We ran GGA-PBE on a Se(As) center (site 4 of 4) in ordered In₀.₄Al₀.₆As₀.₈Sb₀.₂ in Cm (site fraction 1/12) and found that its a-axis length is 7.406 angstrom, its b lattice parameter is 4.270 angstrom, its c-axis lattice parameter is 17.50 angstrom, its average bond length at the dopant site (4 nearest neighbors) is 2.649 angstrom and its lattice volume change on a per-atom basis is 0.939 %. We ran GGA-PBE on Cd substituting for Al in InAlO3 in R32 (12.5% Cd) and found that its a-axis length is 5.279 angstrom, its c-axis lattice parameter is 13.92 angstrom, its average bond length at the dopant site (6 nearest neighbors) is 2.271 angstrom and its lattice volume change on a per-atom basis is 2.965 %. When a thin (001)-oriented layer of MgO (magnesium oxide) (ca. 10 Å thick) is calculated with GGA-PBEsol, the a-axis length is 2.983 angstrom, the mean NN distance is 2.102 angstrom and the vertical distance between the top and bottom atoms is 8.491 angstrom. As measured, MoN (P63mc) has a = 5.725, c = 5.608 Å (hexagonal, superstructure cell with doubled axes). When delta-molybdenum mononitride in P6₃mc is calculated with GGA-PBE, the a-axis length is 5.745 angstrom and the c-axis lattice parameter is 5.672 angstrom.